First-principles data

Within hybrid DFT (HSE06), Sn 3d5/2 in beta-elemental tin in I41/amd, No. 141 is found to have a binding energy from the Fermi level of 482.29 eV.